When gaseous CdF2 (name: cadmium difluoride) is calculated with ωB97X-D3(BJ), the Cd-F distance (center to ligand) is 1.928 Å and the F-Cd-F angle is 180 degrees.